non-crystalline InGaZnO4, O atom (bonded to 2 In and 1 Zn; 3.76 Å from the defect) at an O vacancy (charge +2; the missing O was bonded to 1 In, 1 Ga and 1 Zn; nearest metals Zn at 2.3 Å, In at 2.6 Å, Ga at 2.7 Å, Zn at 3.2 Å and In at 3.4 Å) / r²SCAN (remark: such values missed their lab check; a learned potential made the glass) / nuclear quadrupole coupling constant C_Q of ¹⁷O 5.45 MHz / asymmetry parameter of the nuclear quadrupole interaction 0.31